r2SCAN+rVV10 predicts that wurtzite-type AlN with boron on 25% of the cation sites, segregated to every second (0001) plane (no applied stress or strain, modeled with an Al$_{36}$B$_{12}$N$_{48}$ cell) has a static relative permittivity ε$_r$ normal to c at constant strain of 9.51 and a static dielectric constant along c at fixed strain of 9.60.